Q: What does PBEsol give for F diffusion along the Σ11 (113)[1-10] symmetric tilt grain boundary in fcc Rh (remark: the same calculation in r2SCAN missed its lab check)?
A: The segregation energy from its most stable site in bulk Rh (negative if bound) is -0.79 eV.

Q: What does RPBE give for Ru diffusion along the coincidence interface between Rh (111) and the Ta-terminated (0001) face of WC-type TaN (16:13 lattice match, 13.9° rotation, strains of 1.5% and 1.5% in TaN) (remark: the same calculation in r2SCAN missed its lab check; an idealized interface; not relaxed in its magnetic state)?
A: The segregation energy from its most stable site in bulk Rh (negative if bound) is 0.07 eV.

Task: estimate the r2SCAN result for Sc interface diffusion at the Rh(111) ∥ α-quartz SiO2(0001) CSL interface (O-terminated) (13:4 lattice match, 13.9° rotation, strains of -1.5% and -1.5% in SiO2) (remark: this method missed its lab check; an idealized interface; metastable, as the host can rebuild around the defect).
Answer: segregation energy from its most stable site in bulk Rh (negative if bound) -3.08 eV